Simulation summary

## Si6CGe5 (space group C222), neutral Ge interstitial, 24-atom cell, from the pure elements
DFT (PBEsol) results
formation energy: 2.47 eV

## As2Ga3In5P6 (space group Pm, No. 6), neutral Ga-on-In antisite (Ga_In) (site 2 of 5), 32-atom cell, μ_i = μ_i(pure element)
DFT (PBEsol) results
formation energy: -0.24 eV

## HfNbS8Sn2, neutral S vacancy (V_S) (site 5 of 8) in a sheet, 36-atom cell, μ_i = μ_i(pure element)
r2SCAN+D3(BJ)-ATM results
formation energy: 2.42 eV

## MnSc2Si2Ti (space group P-4m2, No. 115), neutral interstitial Mn (Mn_i), 24-atom cell, μ_i = μ_i(pure element)
DFT (PBEsol) results
remark: doubtful
formation energy: 1.91 eV